[r2SCAN+rVV10] C16H20N6O8Zn in P-1, #2: enthalpy of formation = -0.43 eV atom⁻¹
[r²SCAN] Hf2VPtN in P4/mmm, #123: dNN(V–N) = 1.97 angstrom, dNN(Hf–N) = 2.20 angstrom, dNN(Hf–Pt) = 2.95 angstrom